Calculated properties

With GGA-PBEsol, we obtain for MnCo [P4/mmm, No. 123] a net magnetic moment μ of 0.00 μ_B/atom.

Calculations on NbNi4Pb [P4/nmm] with r²SCAN yield a net magnetic moment μ of 0.00 μ_B/atom.

Calculations on BaLaPd₂ [Pmn2₁, No. 31] with r²SCAN yield a net magnetic moment μ of 0.00 μ_B/atom.

With r²SCAN, we obtain for Ir₉HgSn₈Sb₂ [P3̄m1, No. 164] a net magnetic moment μ of 0.00 μ_B/atom.

With r²SCAN, we obtain for Sc3Zr4MoN8 [I4/mmm] (remark: the magnetic order is undecided) a net magnetic moment μ of 0.06 μ_B/atom.

With r²SCAN+rVV10, we obtain for LiRuRhSn [F4̄3m, No. 216] a net magnetic moment μ of 0.00 μ_B/atom.

With r²SCAN, we obtain for Cu₃Al [I4/mmm, No. 139] a net magnetic moment μ of 0.00 μ_B/atom.

With r²SCAN+rVV10, we obtain for BaSrZnTeO6 [P4/nmm] a net magnetic moment μ of 0.00 μ_B/atom.

Calculations on Zr₂MnAl₃ [P6₃/mmc, No. 194] with r²SCAN yield a net magnetic moment μ of 0.00 μ_B/atom.

With r²SCAN+rVV10, we obtain for LuAg3Sb2S6 [R-3] a net magnetic moment μ of 0.00 μ_B/atom.

With r²SCAN+rVV10, we obtain for NdTe₂ [P4/nmm, No. 129] (remark: 4f moments left out) a net magnetic moment μ of 0.00 μ_B/atom.

Calculations on Y16Ni15ThO56 [R-3m] with r²SCAN+U yield a net magnetic moment μ of 0.00 μ_B/atom.

Calculations on Co3IrGe3Sb6Se3 [R-3] with r²SCAN+rVV10 yield a net magnetic moment μ of 0.00 μ_B/atom.

With r²SCAN+rVV10, we obtain for BeCO₃ [R3̄, No. 148] a net magnetic moment μ of 0.00 μ_B/atom.

With r²SCAN, we obtain for IrCu2Zn [P4/mmm] a net magnetic moment μ of 0.00 μ_B/atom.

Calculations on K₂Nb₄Mo₂O₁₇ [P3̄m1, No. 164] with HSE yield a net magnetic moment μ of 0.00 μ_B/atom.

Calculations on CsYTe2 [R-3m] with r²SCAN yield a net magnetic moment μ of 0.00 μ_B/atom.

Calculations on NaPaO₃ [Pnma, No. 62] with r²SCAN yield a net magnetic moment μ of 0.00 μ_B/atom.

With r²SCAN+rVV10, we obtain for CuBF₄ [Pbca, No. 61] a net magnetic moment μ of 0.00 μ_B/atom.

With GGA-PBEsol, we obtain for NaNd₂Co₂Si₂ [I4/mmm, No. 139] (remark: 4f moments left out; the magnetic order is undecided) a net magnetic moment μ of 0.00 μ_B/atom.

With r²SCAN+rVV10, we obtain for AuBO3 [P21/m] a net magnetic moment μ of 0.00 μ_B/atom.

With r²SCAN, we obtain for ZnThSe3 [Cmcm] a net magnetic moment μ of 0.00 μ_B/atom.

With r²SCAN, we obtain for Hf₇Ti₂Hg₆ [P3̄c1, No. 165] (remark: the magnetic order is undecided) a net magnetic moment μ of 0.00 μ_B/atom.

Calculations on SrNiSi₂O₆ [C2/c, No. 15] with r²SCAN+U yield a net magnetic moment μ of 0.00 μ_B/atom.

With r²SCAN, we obtain for CaLaAlSi [Amm2, No. 38] a net magnetic moment μ of 0.00 μ_B/atom.

With r²SCAN, we obtain for Cs2LiPO4 [F-43m] a net magnetic moment μ of 0.00 μ_B/atom.

With r²SCAN, we obtain for GdB₂C₂ [P4/mbm, No. 127] a net magnetic moment μ of 0.00 μ_B/atom.

Calculations on LaAgOTe [P4/nmm] with r²SCAN yield a net magnetic moment μ of 0.00 μ_B/atom.

Calculations on NaWSiBP₄ [R3m, No. 160] with r²SCAN yield a net magnetic moment μ of 0.00 μ_B/atom.

With r²SCAN+rVV10, we obtain for Ta₂Se₅ [P2₁/m, No. 11] a net magnetic moment μ of 0.00 μ_B/atom.

Calculations on Mn₂Rh₃Sb [P3̄m1, No. 164] with r²SCAN yield a net magnetic moment μ of 1.67 μ_B/atom.

With r²SCAN, we obtain for CuB₂O₄ [Pccn, No. 56] a net magnetic moment μ of 0.00 μ_B/atom.